Formula	System	Theory	Remark	ΔBE(Hf 4f7/2) vs. the substrate peak [eV]
monoclinic HfO2(-111) hydroxylated to 2.3 bridged and 2.3 terminal OH groups/nm²	surface Hf atom (bonded to 6 O, and to O of the adsorbate; 1.9 Å below the adsorbate-free surface's top heavy atom; one of 2 alike) beside intact adsorbed tricarbonyl(2,3-dimethylbutadiene)ruthenium, coverage 0.76 per nm²	HSE06 ΔSCF on r2SCAN+rVV10 geometries	its lab check passed, but had no case like this; less sure for a transition metal in a compound	0.18